First-principles data

LDA predicts that GeSi3O8 in C2 has a hole effective mass mh* harmonically averaged over directions of 2.350 mₑ. r2SCAN predicts that In2PAs in P-4m2 has a lowest zone-centre optic mode frequency (negative when imaginary) of 64.78 1/cm. In experiments on unstrained AlAs (F-43m), the band gap is 2.2 eV (0 K). WC predicts that cubic AlAs (under biaxial strain of -1% in the (001) plane) has a theoretical band gap Eg of 1.25 eV. PBEsol predicts that In2GaAl2P5 in Imm2 has a formation energy of -0.38 eV per atom.